Calculated properties

GGA-PBEsol gives Zr<sub>4</sub>N<sub>3</sub> (space group I4/mmm, No. 139) a density of states within about 0.2 eV of the Fermi level of 0.485 states/eV per atom, a shear modulus (Hill average) of 106.1 GPa, a Young's modulus (Hill average) of 274.4 GPa, an elastic constant C11 of 361.7 GPa, an elastic constant C12 of 192.5 GPa and an elastic constant C13 of 122.9 GPa. GGA-PBEsol predicts that SrAlPdGe<sub>2</sub> (space group I-4m2, No. 119) (remark: without LO-TO splitting) has a top optical phonon of 298 cm⁻¹.